| formula | symmetry | case | theory | remark | result |
|---|---|---|---|---|---|
| InMo$_3$ | Pm-3n | - | DFT-PBEsol | - | electronic density of states near the Fermi level (within about 0.2 eV) 0.525 states/eV per atom; G$_{Hill}$ 101.7 GPa; isotropic Young's modulus in the Voigt–Reuss–Hill (VRH) scheme 265.5 GPa; single-crystal elastic constant C11 412.5 GPa; single-crystal elastic constant C12 135.3 GPa; single-crystal elastic constant C44 82.50 GPa |
| Ni$_2$PdPtTe$_8$ | C2/m | - | PET-OMat-S (machine-learned potential) | doubtful: it includes the strain energy of another functional's geometry | formation energy -0.30 eV atom⁻¹ |
| BaISbSr | R3m | - | DFT-r2SCAN | - | formation energy -1.69 eV atom⁻¹ |
| Al$_2$As$_3$B$_2$P | Cm | - | DFT-r2SCAN | - | average volume per atom 17.5 Å³/atom |
| Br$_6$IrMn | R-3 | - | HISS | - | net magnetic moment μ 0.12 μB per atom |
| PtTa$_4$ | Fmmm | - | DFT (LDA) | - | theoretical band gap E$_g$ 0.00 eV |
| C$_3$Si$_2$Zr | P3m1 | - | DFT-r2SCAN | without LO-TO splitting | top zone-centre optical mode 906 cm⁻¹ |
| Hf3PtCu2 | P4/mmm | - | DFT-PBEsol | - | in-plane ρ$_0$ × λ (⊥ c) 11.36 10⁻¹⁶ Ω m²; product of resistivity and electron mean free path along the c direction 13.65 10⁻¹⁶ Ω m²; VRH Poisson's ratio 0.377; speed of sound (longitudinal, polycrystalline) 3.897 km/s; shear sound speed (polycrystalline) 1.732 km/s; Debye temperature from elastic constants 227.1 K |
| I$_6$RhTlZn | P312 | - | revPBE0 | - | average volume per atom 40.4 Å³/atom |
| Fe$_2$MnTi$_3$ | P4/mmm | at p = 2 GPa | PET-OMat-S (machine-learned potential) | - | lowest q = 0 optical phonon frequency ν$_{opt}$ (minus sign if imaginary) 114.3 cm⁻¹ |
| Mg$_4$Se$_5$Zn | R3m | uniaxial strain ∥ [1-100]: +3% | DFT-HSE06 | - | average volume per atom 26.0 Å³/atom |
| La$_3$STe$_2$ | P-3m1 | - | DFT-r2SCAN | - | electronic density of states near the Fermi level (within about 0.2 eV) 0.678 states/eV per atom |
| AsGa$_4$PSb$_2$ | Amm2 | - | DFT-PBEsol | - | G$_{Hill}$ 36.04 GPa; isotropic Young's modulus in the Voigt–Reuss–Hill (VRH) scheme 90.35 GPa; VRH Poisson's ratio 0.253; Vickers hardness predicted by an empirical model 5.442 GPa; speed of sound (longitudinal, polycrystalline) 4.555 km/s; shear sound speed (polycrystalline) 2.618 km/s |
| InKSe | Cmcm | - | DFT-PBEsol | - | B$_0$ 29 GPa |
| cubic antiperovskite Mg$_3$NP | - | - | DFT-HSE06 | - | theoretical minimum direct band gap 2.499 eV |
| Mg$_3$RuSc$_4$ | P4/mmm | - | DFT-PBEsol | - | room-temperature resistivity 33.1 μΩ·cm |